At the rev-vdW-DF2 level, hexagonal WSeTe (space group P-6m2) shows a mean electron mass of 0.46 m_e.
At the optB88-vdW level, rhombohedral BaMnO3 (space group R3m) (+4.5% biaxial strain parallel to (0001)) (remark: doubtful) shows a mean electron mass of 3.80 m_e.
According to PBE, trigonal Hf2Zr3TaN6 (space group P3m1) (-1.5% biaxial strain parallel to (0001)) has a volume of 11.5 Å³/atom.
At the PBE level, Sr2Cu3InO7 (space group Pmmm) (-1% uniaxial strain along [001]) shows a lattice constant a of 3.674 Å, a lattice constant b of 3.895 Å, a lattice constant c of 11.43 Å, a density of 6.016 g/cm³, a mean distance to the nearest neighbour of 2.053 Å and a shortest distance from In to its first shell of neighbours of 2.326 Å.